{"compound": "LiLa₂FeO₆", "space_group": "R-3", "system": "radium dopant on a lanthanum site, 1/8 substitution", "method": "r2SCAN+rVV10", "remark": "not the ground state", "calculated largest energy gap near the Fermi level [eV]": 1.105, "calculated energy of the lowest unoccupied state relative to the highest occupied state [eV]": 0.000}
{"compound": "(11-20)-oriented SrAgP surface", "space_group": "P6₃/mmc", "system": "6.5-Å-thick slab", "method": "HSE06 hybrid DFT", "E_vac − E_VBM [eV]": 4.30}
{"compound": "Ta4NbIr5", "space_group": "P4/mmm", "method": "SG4", "density of states within about 0.4 eV of the Fermi energy [states/eV per atom]": 0.775}
{"compound": "(010)-oriented ordered Mg₀.₂₅Cd₀.₇₅Te surface", "space_group": "Cm", "system": "9.2-Å-thick slab", "method": "HSE06 hybrid DFT", "surface energy σ [J m⁻²]": 0.22}
{"compound": "Pd₄AuIn₃", "space_group": "P4/mmm", "system": "neutral gold on the palladium site, 32-atom simulation cell, with respect to the elemental phases", "method": "r2SCAN meta-GGA", "defect formation energy [eV]": 0.80}
{"compound": "Ni₉CuSi₂", "space_group": "P4/mmm", "system": "neutral missing nickel atom (site 2 of 4), 48-atom simulation cell, with respect to the elemental phases", "method": "PET-OMat-S (machine-learned potential)", "defect formation energy [eV]": 1.38}
{"compound": "Mo₃ZrS₆Te₂", "space_group": "Imm2", "method": "PET-MAD-S 1.6 (machine-learned potential)", "remark": "doubtful: it includes the strain energy of another functional's geometry", "enthalpy of formation [eV/atom]": -0.95}
{"compound": "BeTlSbCl₆", "space_group": "P3", "system": "freestanding sheet, 2 layers thick", "method": "HSE12s", "CBM effective mass [m_e]": 6.22}
{"compound": "Zr₅C₄N", "space_group": "Immm", "system": "neutral missing carbon atom (site 2 of 2), 30-atom simulation cell, with respect to the elemental phases", "method": "HSE06 hybrid DFT", "remark": "doubtful: it includes the strain energy of another functional's geometry", "defect formation energy [eV]": 1.36}
{"compound": "In₄Ga₂Te₃Se₃", "space_group": "Cm", "system": "freestanding sheet, 2 layers thick", "method": "rVV10", "remark": "doubtful", "E_vac − E_CBM [eV]": 4.60}
{"compound": "Zr₂TiCo₃Cu₆", "space_group": "Fmmm", "method": "DFT (PBEsol)", "longitudinal sound velocity vl (polycrystalline) [km/s]": 5.409, "vt (polycrystal) [km/s]": 2.590, "ΘD (elastic) [K]": 371.3}
{"compound": "Na2ZrSe3", "space_group": "C2/m", "system": "(010) surface, 12.0 Å film", "method": "HSE06 hybrid DFT", "E_vac − E_VBM [eV]": 6.27}
{"compound": "AgCu₂PS₄", "space_group": "Pmn2₁", "system": "lead dopant on a copper site, 1/8 substitution", "method": "r2SCAN+rVV10", "total magnetization of the cell [μ_B]": 1, "highest spin magnetic moment among all atomic sites [μ_B]": 0.224}
{"compound": "(100)-oriented Cu₈P surface", "space_group": "I4/mmm", "system": "7.6-Å-thick slab", "method": "HSE06 hybrid DFT", "calculated E_gap [eV]": 0.00}
{"compound": "TiPd₅Si", "space_group": "P4/mmm", "system": "neutral titanium on the palladium site (12-fold site), cell size N_atoms = 28", "method": "TASK", "density of states within about 0.4 eV of the Fermi energy [states/eV per atom]": 0.424}
{"compound": "(100)-oriented InTaO₃ surface", "space_group": "C2/m", "system": "9.5-Å-thick slab", "method": "HISS", "E_vac − E_VBM [eV]": 5.74}
{"compound": "Fe4CoPd2Ni", "space_group": "P4/mmm", "system": "neutral H interstitial, 32-atom cell", "method": "r2SCAN meta-GGA", "density of states within about 0.4 eV of the Fermi energy [states/eV per atom]": 0.691, "spin polarization ratio near the Fermi energy [%]": -63.09, "total magnetization of the cell [μ_B]": 60.6, "highest spin magnetic moment among all atomic sites [μ_B]": 3.139}
{"compound": "Mg3Cd2Zn2O7", "space_group": "Cm", "system": "neutral Zn vacancy (site 1 of 2), 42-atom cell", "method": "HSE06 hybrid DFT", "calculated largest energy gap near the Fermi level [eV]": 1.459, "calculated energy of the lowest unoccupied state relative to the highest occupied state [eV]": 0.222, "total magnetization of the cell [μ_B]": 2, "highest spin magnetic moment among all atomic sites [μ_B]": 0.725}
{"compound": "SrPb3Ti4O12", "space_group": "Amm2", "system": "neutral O interstitial, 40-atom cell", "method": "r2SCAN meta-GGA", "maximum host-atom displacement [angstrom]": 0.632}
{"compound": "Fe5Ir", "space_group": "Cmmm", "system": "(010) surface, 8.6 Å film", "method": "HSE06 hybrid DFT", "remark": "doubtful", "spin polarization ratio near the Fermi energy [%]": -25.33}
{"compound": "Pt8Sb", "space_group": "C2/m", "method": "WC", "density of states within about 0.4 eV of the Fermi energy [states/eV per atom]": 0.954}
{"compound": "(11-20)-oriented Nb₂SC MAX phase surface", "system": "8.2-Å-thick slab", "method": "AM05", "remark": "doubtful: it includes the strain energy of another functional's geometry", "surface energy σ [J m⁻²]": 2.18}
{"compound": "(10-10)-oriented MgAu₂Ga surface", "space_group": "P6₃/mmc", "system": "3.8-Å-thick slab", "method": "DFT-LDA", "WF [eV]": 4.38}
{"compound": "Cu₃Ge", "space_group": "I4/mmm", "method": "r2SCAN+SOC", "density of states within about 0.2 eV of the Fermi energy [states/eV per atom]": 0.244, "mean carrier speed at the Fermi energy [10⁵ m/s]": 8.929}